DFT results

RbY₂TlS₄ [P6̄m2] | BEEF-vdW | formation energy: -1.79 eV per atom
LaPt₅P [P4/mmm] | HSE | formation energy: -0.81 eV per atom
MoRh₂Al [I4/mmm] | optPBE-vdW (remark: doubtful: it includes the strain energy of another functional's geometry) | formation energy: -0.41 eV per atom
ScRhPtSn [I-4m2] | OFR2 | formation energy: -0.88 eV per atom
YSc5Al4 [P4/mmm] | BEEF-vdW | formation energy: -0.35 eV per atom
Pb2CdSTe2 [P-3m1] | HSE (remark: doubtful: it includes the strain energy of another functional's geometry) | formation energy: -0.46 eV per atom
Ga₄Sn₃GeSe₄ [Cm] | SevenNet-l3i5 (machine-learned potential) (remark: doubtful: it includes the strain energy of another functional's geometry) | formation energy: -0.31 eV per atom
TiCu₂ [P6/mmm] | GGA-PBEsol | formation energy: -0.12 eV per atom